DFT results

The (110) face of tetrataenite (FeNi) (7.1 Å thick layer) was studied in PBEsol (remark: doubtful: the k-mesh, or the interpolation on it, may be too coarse), where its density of states within about 0.2 eV of the Fermi level equals 1.098 states/eV per atom and its spin polarisation near the Fermi level equals -70.07 %.

Within PBE, ilmenite-type manganese metastannate in No. 148 is found to have a calculated gap between filled and empty levels of 0.134 eV and a calculated widest gap near the Fermi level of 0.285 eV.

Experiment gives Sn (I41/amd) a mean surface energy of 0.68 J/m² (at the melting point). Within LDA (VWN), the (110) face of β-tin in No. 141 (10.5 Å thick layer) (remark: doubtful: it includes the strain energy of another functional's geometry) is found to have a surface energy of 0.69 J/m².

The (100) face of ReNbGe4 in No. 12 (16.5 Å thick layer) was studied in MACE-MPA-0 (machine-learned potential), where its surface energy equals 0.86 J/m².